{"formula": "indium gallium oxide (amorphous, 2 In per 1 Ga)", "case": "O atom (neighbours Ga at 2.07 Å (which has 6 O), In at 2.11 Å (6 O), In at 2.14 Å (6 O), In at 2.42 Å (7 O); 3.67 Å from the defect) at an O vacancy (charge +2; the missing O was bonded to 2 In and 2 Ga; nearest metals In at 1.8 Å, Ga at 2.1 Å, In at 2.2 Å, Ga at 2.6 Å and Ga at 3.4 Å)", "xc": "LAK on r²SCAN geometries", "remark": "such values missed their lab check; a learned potential made the glass; includes a lasting rearrangement of the glass", "quadrupole coupling C_Q of ¹⁷O [MHz]": -1.72, "field-gradient asymmetry η": 0.68}
{"formula": "surface reaction N2O(ads) → N2(ads) + O(ads) on Cp-covered Ru(0001) (1.9 Cp nm⁻²)", "case": "periodic surface cell of 1.59 square nanometres", "xc": "optB88-vdW//rev-vdW-DF2", "remark": "the same calculation in rev-vdW-DF2 missed its lab check on clean surfaces' barriers; the clean surface's value is doubtful; the clean surface's cell may differ in width", "energy of the transition state less that on the clean surface, both relative to the gas [eV]": -0.21}
{"formula": "C", "sg": "Fd-3m", "case": "Pd_C center, ground-state configuration in each charge state", "xc": "r2SCAN", "remark": "the spin is unsure", "lowest principal value of the elastic dipole (positive if it expands the crystal) (charge 0) [eV]": 27.0, "middle principal value of the elastic dipole (positive if it expands the crystal) (charge 0) [eV]": 41.4, "highest principal value of the elastic dipole (positive if it expands the crystal) (charge 0) [eV]": 41.4}
{"formula": "AlH(CH3)2* → Al(CH3)2* + H* on Al/Ir-terminated IrAl(110) with 7.8 preadsorbed CH3 per nm²", "case": "periodic surface cell of 1.02 square nanometres", "xc": "harmonic transition-state theory on rev-vdW-DF2", "remark": "this method missed its lab check on clean surfaces' barriers; the surface itself rearranges; the layer rearranges into a higher form than its reference, and a lower one may exist; any barrier to entering the layer is left out", "log10 of the reaction probability per collision from the gas (300 °C, if the layer doesn't block it)": -9.6}